DFT results

## Ba₃Sr₅MnTi₇O₂₄ (#8)
r2SCAN+U results
elastic stiffness constant C11: 290 GPa
elastic stiffness constant C12: 55.9 GPa
elastic stiffness constant C13: 104 GPa
elastic stiffness constant C22: 289 GPa
elastic stiffness constant C23: 100 GPa
elastic stiffness constant C33: 210 GPa

## Sc₂IrPd (#123)
DFT (r2SCAN) results
volume per atom: 17.2 Å³/atom

## CsSrMoF6 (Imma)
r2SCAN+U shifted to the HSE06 gap results
refractive index at 589 nm for light polarized along a: 1.53
n_b(589 nm): 1.55
refractive index n in the crystallographic c direction at λ = 589 nm: 1.55

## Hf₂CrB₆ (#191)
DFT (r2SCAN) results
DOS at E_F with SOC: 0.14 per eV per atom
spin-orbit-corrected cohesive energy E_coh: 6.63 eV per atom

## Cs₂BiTe₃ (#63)
r2SCAN+rVV10 results
reflectance at 450 nm: 35 %
reflectance at 550 nm: 25 %
reflectance at 633 nm: 37 %
reflectance at 650 nm: 38 %

## Au₃Al (#71)
DFT (r2SCAN) results
reflectance at 450 nm: 57 %
reflectance at 550 nm: 65 %
reflectance at 633 nm: 69 %
reflectance at 650 nm: 70 %

## ZrRuAu2 (P4/mmm)
DFT (r2SCAN) results
formation energy from the elements: -0.42 eV per atom

## C11H9NO2 (P-1)
r2SCAN+rVV10 results
hull distance: 225 meV/atom
cohesion energy: 5.20 eV per atom
crystal density: 1.48 g/cm³

## Hf₂CuB₂ (#65)
DFT (r2SCAN) results
free-carrier plasma energy without interband screening: 4.59 eV
smallest principal value of unscreened ħω_p: 4.20 eV
position of the lowest plasmon resonance: 19.79 eV
absorptance averaged over the solar spectrum in the opaque limit: 49 %
visible light transmittance of a 10 nm film: 38 %
width of the energy range where the principal components of Re ε differ in sign: 0.00 eV

## Sr3AsP (P21/c)
r2SCAN+rVV10 results
average electron effective mass: 0.26 m_0

## Ca₂YZn₂ (#127)
DFT (r2SCAN) results
L* value: 83
color coordinate a*: 4
b* value: -3
C* (CIELAB color): 5

## Sc₇Zr (#25)
DFT (r2SCAN) results
DOS at E_F: 0.85 per eV per atom

## Pu₂Br₂F₃ (#12)
DFT (r2SCAN) results
formation energy from the elements: -3.19 eV per atom

## Ca3AgGa2 (Cmmm)
DFT (r2SCAN) results
volume per atom: 24.5 Å³/atom

## CaRhZnGe2 (I-4m2)
DFT (r2SCAN) results
shear modulus μ: 37.5 GPa
Young modulus: 99.1 GPa
Poisson's ratio: 0.32
crystal density: 6.47 g/cm³
bulk modulus −V(∂P/∂V): 91.3 GPa
universal anisotropy factor A_U: 0.30

## Tl2InSe3 (C2/c)
r2SCAN+rVV10 results
λ_dip (reflectance): 460 nm
reflectivity at the dip: 34 %

## YCo₂Sb₂ (#129)
DFT (r2SCAN) results
mean Bader atomic volume of yttrium: 16.2 Å³
mean Bader atomic volume of cobalt: 15.3 Å³
mean Bader atomic volume of antimony: 23.5 Å³

## Sr₂CrPt₄Ge₃ (#115)
DFT (r2SCAN) results
calculated E_g: 0.00 eV

## Re2SbO6 (C2/c)
DFT (r2SCAN) results
EFG V_zz (Re): -7.20 ×10²¹ V/m²
EFG asymmetry (Re): 0.55
Re NQCC (absolute value): 338 MHz
max. NQR freq. (Re): 96.3 MHz
EFG V_zz (Sb): -34.1 ×10²¹ V/m²
EFG asymmetry (Sb): 0.26

## CaAg2ZnF8 (P-1)
DFT (r2SCAN) results
hole effective mass m_h* at 15° from the b* axis: 4.5 m_0
m_h* (14° from a): 6.4 m_0
effective mass of holes at 17° to the c-axis: 21 m_0

## Tl₂Sc₂USe₆ (#12)
r2SCAN+rVV10 results
Sc–Se nearest-neighbor distance: 2.72 Å
U–Se nearest-neighbor distance: 2.83 Å
Tl–Se nearest-neighbor distance: 3.24 Å

## Sc2Pd3Ge2 (C2/m)
DFT (r2SCAN) results
mean Bader atomic volume of scandium: 11.1 Å³
mean Bader atomic volume of palladium: 19.2 Å³
mean Bader atomic volume of germanium: 19.5 Å³

## Li2PuCl6 (P42/mnm)
r2SCAN+U results
calculated smallest direct band-gap energy E_g,dir: 1.51 eV
calculated SOC-corrected band gap: 1.55 eV

## TiNbMoCo (#216)
DFT (r2SCAN) results
logarithmic derivative of the magnetic moment with respect to volume: 2.27
bulk modulus −V(∂P/∂V): 186 GPa